Calculated properties

We ran r2SCAN+rVV10 on initially clean Ag(100) after adsorption of 0.8 Br atoms per nm² (1.33 nm² cell) and found that its mean Bader charge before the modification (surface Ag bonded to 1 Br of the added atoms) is -0.02 e, its mean Bader charge after the modification (surface Ag bonded to 1 Br of the added atoms) is 0.09 e, its mean length of the intact back bonds to Ag before the modification (surface Ag bonded to 1 Br of the added atoms) is 2.870 Å and its mean length of the intact back bonds to Ag after the modification (surface Ag bonded to 1 Br of the added atoms) is 2.893 Å. We ran r2SCAN+rVV10 on Br-exchanged Si(110):H (one H per top Si atom) with 4.8 H per nm² converted to Br (1.25 nm² cell) and found that its mean Bader charge before the modification (surface Si bonded to 1 Br of the added atoms) is 0.67 e, its mean Bader charge after the modification (surface Si bonded to 1 Br of the added atoms) is 0.46 e, its mean length of the intact back bonds to Si before the modification (surface Si bonded to 1 Br of the added atoms) is 2.346 Å and its mean length of the intact back bonds to Si after the modification (surface Si bonded to 1 Br of the added atoms) is 2.337 Å. When the HBr/α-Al₂O₃(0001) adsorption system (5.1 molecules nm⁻², initially clean surface) (1.37 nm² cell) is calculated with r2SCAN+rVV10, the mean Bader charge before the modification (surface O bonded to 1 H of the added atoms) is -1.71 e, the mean Bader charge after the modification (surface O bonded to 1 H of the added atoms) is -1.53 e, the mean length of the intact back bonds to Al before the modification (surface O bonded to 1 H of the added atoms) is 1.791 Å and the mean length of the intact back bonds to Al after the modification (surface O bonded to 1 H of the added atoms) is 1.969 Å. We ran r2SCAN+rVV10 on 3.7 HF per nm² adsorbed on hydroxylated wurtzite ZnO(0001) with 5.6 bridging OH per nm² (1.08 nm² cell) (remark: a rebuilt layer, which a real surface needn't reach; the polar slab has an unscreened field) and found that its mean Bader charge before the modification (surface Zn bonded to 1 F of the added atoms) is 1.31 e, its mean Bader charge after the modification (surface Zn bonded to 1 F of the added atoms) is 1.34 e, its mean length of the intact back bonds to O before the modification (surface Zn bonded to 1 F of the added atoms) is 2.002 Å and its mean length of the intact back bonds to O after the modification (surface Zn bonded to 1 F of the added atoms) is 1.990 Å. When initially bare m-ZrO₂(1̄11) at an oxygen replacement density of 10.5 nm⁻², with 2 F taking the place of each O (1.33 nm² cell) is calculated with r2SCAN+rVV10 (remark: a rebuilt layer, which a real surface needn't reach), the mean Bader charge before the modification (surface Zr bonded to 1 F of the added atoms) is 2.69 e, the mean Bader charge after the modification (surface Zr bonded to 1 F of the added atoms) is 2.70 e, the mean length of the intact back bonds to O before the modification (surface Zr bonded to 1 F of the added atoms) is 2.162 Å and the mean length of the intact back bonds to O after the modification (surface Zr bonded to 1 F of the added atoms) is 2.145 Å. We ran r2SCAN+rVV10 on initially bare TiN(100), after adsorbing 2.8 Cl per nm² (0.71 nm² cell) and found that its mean Bader charge before the modification (surface Ti bonded to 1 Cl of the added atoms) is 1.84 e, its mean Bader charge after the modification (surface Ti bonded to 1 Cl of the added atoms) is 1.97 e, its mean length of the intact back bonds to N before the modification (surface Ti bonded to 1 Cl of the added atoms) is 2.092 Å and its mean length of the intact back bonds to N after the modification (surface Ti bonded to 1 Cl of the added atoms) is 2.152 Å. When a rearranged amorphous SiO₂ surface with free OH at an adsorbed HCl coverage of 4.1 nm⁻² (1.45 nm² cell) is calculated with r2SCAN+rVV10 (remark: a rebuilt layer, which a real surface needn't reach; one patch of a glass that a learned potential made), the mean Bader charge before the modification (surface Si bonded to 1 Cl of the added atoms) is 3.34 e, the mean Bader charge after the modification (surface Si bonded to 1 Cl of the added atoms) is 3.30 e, the mean length of the intact back bonds to O before the modification (surface Si bonded to 1 Cl of the added atoms) is 1.635 Å and the mean length of the intact back bonds to O after the modification (surface Si bonded to 1 Cl of the added atoms) is 1.615 Å. We ran r2SCAN+rVV10 on AlN(0001) (initially 0.75 ML NH₂ + 0.25 ML NH₃ filling the Al top sites) with 9.0 Br atoms per nm² in place of NH₂ (1.00 nm² cell) (remark: a rebuilt layer, which a real surface needn't reach; the polar slab has an unscreened field) and found that its mean Bader charge before the modification (lifted surface Al bonded to 4 Br of the added atoms) is 2.50 e and its mean Bader charge after the modification (lifted surface Al bonded to 4 Br of the added atoms) is 2.37 e. We ran r2SCAN+rVV10 on (0001)-oriented GaN with OH (θ = 0.75) and H₂O (θ = 0.25) preadsorbed on separate top Ga atoms, plus HF adsorbed at an areal density of 1.9 × 10¹⁴ cm⁻² (1.05 nm² cell) (remark: the polar slab has an unscreened field; the starting surface has a lower form) and found that its mean Bader charge before the modification (surface O bonded to 1 H of the added atoms) is -1.26 e and its mean Bader charge after the modification (surface O bonded to 1 H of the added atoms) is -1.29 e. When initially clean W(110) after adsorption of 3.5 H atoms per nm² (0.85 nm² cell) is calculated with r2SCAN+rVV10, the mean Bader charge before the modification (surface W bonded to 1 H of the added atoms) is -0.07 e, the mean Bader charge after the modification (surface W bonded to 1 H of the added atoms) is 0.09 e, the mean length of the intact back bonds to W before the modification (surface W bonded to 1 H of the added atoms) is 2.717 Å and the mean length of the intact back bonds to W after the modification (surface W bonded to 1 H of the added atoms) is 2.723 Å. When initially clean Cu(110) after adsorption of 5.6 N atoms per nm² (0.72 nm² cell) is calculated with r2SCAN+rVV10 (remark: a rebuilt layer, which a real surface needn't reach), the mean Bader charge before the modification (surface Cu bonded to 1 N of the added atoms) is -0.01 e, the mean Bader charge after the modification (surface Cu bonded to 1 N of the added atoms) is 0.25 e, the mean length of the intact back bonds to Cu before the modification (surface Cu bonded to 1 N of the added atoms) is 2.498 Å and the mean length of the intact back bonds to Cu after the modification (surface Cu bonded to 1 N of the added atoms) is 2.547 Å. We ran r2SCAN+rVV10 on (111)-oriented bixbyite In₂O₃ with 5.1 oxygen atoms per nm² of its clean surface exchanged for chlorine at 2 Cl per O (1.78 nm² cell) (remark: a rebuilt layer, which a real surface needn't reach) and found that its mean Bader charge before the modification (lifted surface In bonded to 3 Cl of the added atoms) is 1.91 e and its mean Bader charge after the modification (lifted surface In bonded to 3 Cl of the added atoms) is 1.69 e. We ran r2SCAN+rVV10 on the La₂O₃ (0001) facet (hexagonal phase, hydroxylated with OH, rearranged) with Br in place of OH at an areal density of 10.0 nm⁻² (1.20 nm² cell) (remark: a rebuilt layer, which a real surface needn't reach) and found that its mean Bader charge before the modification (lifted surface La bonded to 5 Br of the added atoms) is 2.15 e, its mean Bader charge after the modification (lifted surface La bonded to 5 Br of the added atoms) is 2.06 e, its mean length of the intact back bonds to O before the modification (lifted surface La bonded to 5 Br of the added atoms) is 2.479 Å and its mean length of the intact back bonds to O after the modification (lifted surface La bonded to 5 Br of the added atoms) is 2.286 Å. We ran r2SCAN+rVV10 on a rearranged form of fluorinated rutile TiO2(110), with terminal F and bridging F, after replacing 1.7 O per nm² by 2 F each (1.15 nm² cell) (remark: a rebuilt layer, which a real surface needn't reach; sensitive to the slab's thickness) and found that its mean Bader charge before the modification (surface Ti bonded to 1 F of the added atoms) is 2.36 e, its mean Bader charge after the modification (surface Ti bonded to 1 F of the added atoms) is 2.39 e, its mean length of the intact back bonds to F, O before the modification (surface Ti bonded to 1 F of the added atoms) is 1.934 Å and its mean length of the intact back bonds to F, O after the modification (surface Ti bonded to 1 F of the added atoms) is 1.930 Å. When initially unpassivated RuAl(110) with fluorine adsorbed to an areal density of 12.0 atoms/nm² (1.00 nm² cell) is calculated with r2SCAN+rVV10 (remark: a rebuilt layer, which a real surface needn't reach; r2SCAN+rVV10's magnetism here may be an artefact), the mean Bader charge before the modification (surface Al bonded to 1 F of the added atoms) is 1.72 e, the mean Bader charge after the modification (surface Al bonded to 1 F of the added atoms) is 2.06 e, the mean length of the intact back bonds to Ru before the modification (surface Al bonded to 1 F of the added atoms) is 2.572 Å and the mean length of the intact back bonds to Ru after the modification (surface Al bonded to 1 F of the added atoms) is 2.572 Å. We ran r2SCAN+rVV10 on InGaZnO₄ (amorphous, initially bare) after 2-for-1 substitution of F for O at 1.7 O sites per square nanometer (1.16 nm² cell) (remark: one patch of a glass that a learned potential made) and found that its mean Bader charge before the modification (surface Zn bonded to 1 F of the added atoms) is 1.28 e, its mean Bader charge after the modification (surface Zn bonded to 1 F of the added atoms) is 1.34 e, its mean length of the intact back bonds to O before the modification (surface Zn bonded to 1 F of the added atoms) is 1.905 Å and its mean length of the intact back bonds to O after the modification (surface Zn bonded to 1 F of the added atoms) is 1.931 Å. When hydroxyl-terminated monoclinic-phase HfO₂(001) carrying 7.6 bridging OH groups per nm², after 5.7 OH groups per nm² were each replaced by one Br (1.05 nm² cell) is calculated with r2SCAN+rVV10, the mean Bader charge before the modification (surface Hf bonded to 1 Br of the added atoms) is 2.71 e, the mean Bader charge after the modification (surface Hf bonded to 1 Br of the added atoms) is 2.65 e, the mean length of the intact back bonds to O before the modification (surface Hf bonded to 1 Br of the added atoms) is 2.142 Å and the mean length of the intact back bonds to O after the modification (surface Hf bonded to 1 Br of the added atoms) is 2.104 Å. We ran r2SCAN+rVV10 on rutile SnO₂(110) pre-fluorinated to 4.7 terminal and 4.7 bridging F per nm², with 6.2 HF per nm² subsequently adsorbed (1.29 nm² cell) (remark: a rebuilt layer, which a real surface needn't reach; sensitive to the slab's thickness) and found that its mean Bader charge before the modification (lifted surface Sn bonded to 3 F of the added atoms) is 2.68 e, its mean Bader charge after the modification (lifted surface Sn bonded to 3 F of the added atoms) is 2.79 e, its mean length of the intact back bonds to F, O before the modification (lifted surface Sn bonded to 3 F of the added atoms) is 2.058 Å and its mean length of the intact back bonds to F, O after the modification (lifted surface Sn bonded to 3 F of the added atoms) is 2.076 Å. When germanium (100) surface, initially bare with p(2×2) buckled dimers, with 1.6 × 10¹⁴ Cl atoms/cm² adsorbed (1.28 nm² cell) is calculated with r2SCAN+rVV10, the mean Bader charge before the modification (surface Ge bonded to 1 Cl of the added atoms) is 0.07 e, the mean Bader charge after the modification (surface Ge bonded to 1 Cl of the added atoms) is 0.47 e, the mean length of the intact back bonds to Ge before the modification (surface Ge bonded to 1 Cl of the added atoms) is 2.500 Å and the mean length of the intact back bonds to Ge after the modification (surface Ge bonded to 1 Cl of the added atoms) is 2.482 Å. When (101̄0)-oriented β-Si₃N₄ whose initially bare surface has lost 2 N and gained 3 O at each of 1.5 sites per nm² (1.32 nm² cell) is calculated with r2SCAN+rVV10 (remark: a rebuilt layer, which a real surface needn't reach), the mean Bader charge before the modification (surface Si bonded to 1 O of the added atoms) is 3.16 e, the mean Bader charge after the modification (surface Si bonded to 1 O of the added atoms) is 3.23 e, the mean length of the intact back bonds to N before the modification (surface Si bonded to 1 O of the added atoms) is 1.747 Å and the mean length of the intact back bonds to N after the modification (surface Si bonded to 1 O of the added atoms) is 1.738 Å. When initially clean Rh(100) after adsorption of 7.0 O atoms per nm² (1.15 nm² cell) is calculated with r2SCAN+rVV10 (remark: its electronic state is in doubt), the mean Bader charge before the modification (surface Rh bonded to 1 O of the added atoms) is -0.04 e, the mean Bader charge after the modification (surface Rh bonded to 1 O of the added atoms) is 0.29 e, the mean length of the intact back bonds to Rh before the modification (surface Rh bonded to 1 O of the added atoms) is 2.650 Å and the mean length of the intact back bonds to Rh after the modification (surface Rh bonded to 1 O of the added atoms) is 2.691 Å. When initially clean NiSi(010) (Pnma setting, b the shortest axis) after adsorption of 14.2 Br/nm² (1.13 nm² cell) is calculated with r2SCAN+rVV10 (remark: a rebuilt layer, which a real surface needn't reach; the starting surface has a lower form), the mean Bader charge before the modification (surface Ni bonded to 1 Br of the added atoms) is -0.41 e, the mean Bader charge after the modification (surface Ni bonded to 1 Br of the added atoms) is -0.28 e, the mean length of the intact back bonds to Si before the modification (surface Ni bonded to 1 Br of the added atoms) is 2.278 Å and the mean length of the intact back bonds to Si after the modification (surface Ni bonded to 1 Br of the added atoms) is 2.231 Å. When the hydroxylated β-Ga₂O₃(010) surface (initially 5.8 terminal OH nm⁻² and 5.8 bridging OH nm⁻²) at an adsorbed HF coverage of 4.4 nm⁻² (1.37 nm² cell) is calculated with r2SCAN+rVV10, the mean Bader charge before the modification (surface O bonded to 1 H of the added atoms) is -1.26 e and the mean Bader charge after the modification (surface O bonded to 1 H of the added atoms) is -1.23 e. When Si₀.₅Ge₀.₅(100)-(2×1), with one H on each dimer atom, after adsorbing 2.4 HF per nm² (1.23 nm² cell) is calculated with r2SCAN+rVV10 (remark: a rebuilt layer, which a real surface needn't reach; one random arrangement of the alloy), the mean Bader charge before the modification (lifted surface Si bonded to 3 F of the added atoms) is 0.76 e and the mean Bader charge after the modification (lifted surface Si bonded to 3 F of the added atoms) is 2.56 e.